We ran PBEsol on W3Pt6CoCu2 in Cmmm, no. 65 and found that its E_mix (ref. WPt2Cu and WPt2Co, both P4/mmm) is 21.45 meV per atom, its Voigt-Reuss-Hill Poisson ratio ν_VRH is 0.299, its longitudinal sound velocity vl (polycrystalline) is 4.765 km s⁻¹, its polycrystalline shear wave velocity is 2.550 km s⁻¹ and its Debye temperature from elastic wave velocities is 350.6 K.